Simulation summary

Compound & Space group & Case & Method & Remark & Result \\
\hline
GaSb₃Se₂Te₄ & Cm, #8 & - & PBE+D3(BJ) & doubtful: the cells may differ in a second way, such as a distortion that only some of them made, so their differences needn't come from the stated change & mean distance between the gallium site and the 3 closest atoms 2.648 Å \\
InPt₅P & P4/mmm, #123 & biaxially strained by -1.5% in the (001) plane & DFT (PBEsol) & - & strain perpendicular to the (001) plane 1.434 % \\
WMo & Cmmm & +1% biaxial strain in the (100) plane & DFT (PBE) & - & minimum optical phonon frequency ω_min at the Γ point (imaginary modes negative) 134.1 1/cm \\
Cs₃BrI₂ & P4/mmm, #123 & - & PET-OMAD-S (machine-learned potential) & - & E_f -1.7 eV per atom \\
CrCuCsF₆ & C2/c, #15 & - & PBE+U & - & magnetization M 0.0 μB per atom \\
ordered Ge₀.₉Si₀.₁ & R3m, #160 & - & GFN1-xTB (tight binding) & - & Voigt–Reuss–Hill shear modulus 34.54 GPa; VRH-averaged elastic modulus E 88.85 GPa; elastic stiffness coefficient c11 119.6 GPa; elastic stiffness coefficient c12 46.66 GPa; elastic stiffness coefficient c13 41.72 GPa; elastic stiffness coefficient c33 124.4 GPa \\
NiRuSi₄ & P4/mmm, #123 & - & DFT (PBEsol) & - & mass per unit volume 5.429 g/cm³; mean nearest-neighbor separation 2.354 Å; lattice parameter a 3.841 Å; c 5.642 Å; mean distance between the ruthenium site and the 8 closest atoms 2.429 Å \\
RbBiF4 & R-3m & on the lattice of KBiF4 & DFT (PBEsol) & - & minimum optical phonon frequency ω_min at the Γ point (imaginary modes negative) 49.00 1/cm \\